Calculations on a neutral missing aluminum atom in hexagonal Ti2Cu3Al (P6_3/mmc, #194) (36-atom supercell, referenced to the pure elements) with HSE06 (remark: doubtful: it includes the strain energy of another functional's geometry) yield a defect formation enthalpy ΔHf of 2.77 eV.

Calculations on D8m Mo5Si3 with r2SCAN+rVV10 yield an electronic DOS in a window of about ±0.4 eV centered on the Fermi energy of 0.602 states/eV per atom.

Calculations on zinc at the indium position in orthorhombic Pd8In2Bi (Cmmm, #65) (1/6 substitution) with rev-vdW-DF2 yield an electronic DOS in a window of about ±0.4 eV centered on the Fermi energy of 0.556 states/eV per atom.

With PBEsol, we obtain for a (100)-oriented surface of tetragonal Pt2CuAl (I4/mmm, #139) (6.0 Å thick) an electron work function of 5.04 eV.

With r2SCAN, we obtain for tetragonal Ca2Cu4ZnGa3 (P-4m2, #115) a cell length a of 4.114 Å and a length of lattice vector c of 10.27 Å.

With HSE06, we obtain for monoclinic SrCa5SSe3Te2 (Cm, #8) a heat of formation of -2.07 eV per atom.

With HSE12, we obtain for a neutral missing nickel atom (4-fold site) in tetragonal La2Ni3IrGe4 (P4mm, #99) (calculated in a cell of 30 atoms) an electronic DOS in a window of about ±0.4 eV centered on the Fermi energy of 0.393 states/eV per atom.

With HSE12, we obtain for the (100) surface of NbW8 (I4/mmm) (19.0 Å film) (remark: doubtful: it includes the strain energy of another functional's geometry) a surface energy γ of 4.75 J/m².

With PET-OMAD-S (machine-learned potential), we obtain for rhombohedral PtPd3Bi8 (R-3, #148) a single-crystal elastic constant C44 of 18.56 GPa, a Poisson's ratio νH in the Hill approximation of 0.393, a longitudinal sound velocity vl (polycrystalline) of 2.954 km s⁻¹, a polycrystalline transverse sound velocity of 1.239 km s⁻¹ and a Debye temperature from elastic constants of 142.2 K.

Calculations on a (10-10)-oriented surface of rhombohedral RbAgF2 (R-3m, #166) (5.9 Å thick) with HSE03 yield an IP of 5.72 eV.

With revTPSS, we obtain for orthorhombic SnSiO4 (Pmmm, #47) a heat of formation of -1.96 eV per atom.

Calculations on niobium at the titanium position in cubic TiTaWAl (F-43m, #216) (1/8 substitution) with r2SCAN+SOC (remark: doubtful) yield an electronic DOS in a window of about ±0.4 eV centered on the Fermi energy of 0.657 states/eV per atom.

Calculations on cubic Ba2HfNbO6 (Fm-3m, #225) with rMS-RPBEl yield a heat of formation of -2.95 eV per atom.

With r2SCAN, we obtain for a neutral missing iron atom in orthorhombic Sr2FeO3 (Immm, #71) (calculated in a cell of 30 atoms) an average outward breathing displacement of the defect's nearest neighbours of 0.251 Å and a largest atomic shift in the host crystal of 0.289 Å.

Calculations on a (10-10)-oriented surface of hexagonal Zr3PtPd2Zn3 (P-62m, #189) (12.3 Å thick) with PBEsol yield a surface energy γ of 2.02 J/m².

With r2SCAN+SOC, we obtain for a (100)-oriented surface of orthorhombic WSi2C3 (Imm2, #44) (9.1 Å thick) an electronic DOS in a window of about ±0.2 eV centered on the Fermi energy of 0.268 states/eV per atom.